compound; symmetry; case; functional; remark; result
Ga2SSeTe (010) surface; Cc; 13.7-Å-thick slab; DFT (LDA); doubtful: it includes the strain energy of another functional's geometry; surface energy σ 0.7 J/m²
RbBS2; -; (11-20) slab, roughly 8 angstroms thick; DFT-PBEsol; -; "unit cell dimension a 8.892 Å; lattice parameter b 9.610 Å; mean NN distance 2.147 Å; geometric thickness (center to center of the outermost atoms) 6.561 Å"
TiIrCoAl; P4mm; -; DFT (LDA); -; "mean density of states in a window of roughly ±0.2 eV centred on EF 0.608 states/eV per atom; mean Fermi velocity ⟨vF⟩ 2.409 10⁵ m/s"
LaTaSi3; -; (11-20) slab, thickness ≈ 9 Å, indices referred to the ordered cell, Ga substituted for the outermost Si; rev-vdW-DF2; -; workfunction 4.5 eV
MgTiNi4; F-43m; neutral Ni-on-Ti antisite (Ni_Ti), 24-site supercell, all Δμ = 0 relative to the elemental phases; DFT-r2SCAN; -; ΔEf 2.1 eV
Mg2SeS; Fmm2; -; PET-MAD-S 1.6 (machine-learned potential); -; V/N 31 A^3/atom
Sn4Cd2Te3S3; Amm2; -; DFT-r2SCAN; -; mean density of states in a window of roughly ±0.4 eV centred on EF 0.134 states/eV per atom
Rh6SnSb; Fm-3m; neutral Rh vacancy, 32-atom cell, from the pure elements; vdW-DF2; doubtful: it includes the strain energy of another functional's geometry; ΔEf 0.1 eV
LuScMn4C4; F222; -; r2SCAN+rVV10; doubtful: the cell and its end members may not have kept one structure; enthalpy of mixing ΔH_mix from the Fddd end members ScMn2C2 and LuMn2C2 2.362 meV atom⁻¹
Hf4BC3; Pm-3m; neutral Hf interstitial, 32-atom cell, from the pure elements; DFT-r2SCAN; doubtful; ΔEf 8.2 eV
Al4Ti3C6; R-3m; -; DFT (LDA); -; mean density of states in a window of roughly ±0.4 eV centred on EF 0.176 states/eV per atom
Sc2Ni2Zn; -; (010) slab, thickness t ≈ 8 Å (ordered-cell indices); DFT-HSE06; -; workfunction 3.4 eV
TiF; R-3m; two-dimensional crystal, number of layers: 4; HISS; -; workfunction 3.8 eV
InNbO4; C2/m; -; DFT-HSE06; -; "computed widest gap in the density of states around EF 5.056 eV; computed HOMO-LUMO gap 5.056 eV"
Ti2Rh3Cu (10-10) surface; P-3m1; 3.7-Å-thick slab; rev-vdW-DF2; doubtful: it includes the strain energy of another functional's geometry; surface energy σ 2.5 J/m²
Hg6Cd2SeS3Te4; Pm; -; DFT-PBEsol; -; computed band-gap energy 0.0 eV
Y3Sc2InN6; P4mm; neutral Y-site vacancy (V_Y) (site 2 of 3), 48 atoms/cell; DFT-PBEsol; doubtful: the moment doesn't fit the electron count, so bands are partly filled on this k-mesh; "net μ_spin per cell 1.144 μB; largest atomic spin magnetic moment 0.125 μB"
Hg2OS; I-42d; -; DFT-r2SCAN; -; V/N 22 A^3/atom
Ta5Mo2 (0001) surface; R-3m; 13.0-Å-thick slab; DFT-HSE06; -; workfunction 3.6 eV
RbScHgF6; P312; O replacing F (O_F), O doping level: 16.7%; SOGGA; doubtful; computed widest gap in the density of states around EF 2.815 eV
YPS; Pnma; Te replacing S (Te_S) (site 2 of 2), on 1 of 16 sublattice sites; DFT-HSE06; -; "computed widest gap in the density of states around EF 0.875 eV; computed HOMO-LUMO gap 0.875 eV"
Sc3Pd4Ag; R-3m; neutral Pd vacancy (next to 3 Ag, 6 Pd and 5 Sc), 32-atom cell; DFT-r2SCAN; -; "average outward displacement of the defect's nearest neighbors -0.029 Å; largest displacement magnitude among host-lattice atoms 0.109 Å"
CaMnAsH (100) surface; P4/nmm; 3.8-Å-thick slab; DFT (LDA); -; "mean density of states in a window of roughly ±0.2 eV centred on EF 0.672 states/eV per atom; spin polarisation of the electronic states near the Fermi level -45.22 %; largest atomic spin magnetic moment 3.397 μB"
AgSnSiAs3; P1; -; SG4; doubtful: it includes the strain energy of another functional's geometry; enthalpy of mixing ΔH_mix from the Cc end members AgSn2As3 and AgSi2As3 -0.874 meV atom⁻¹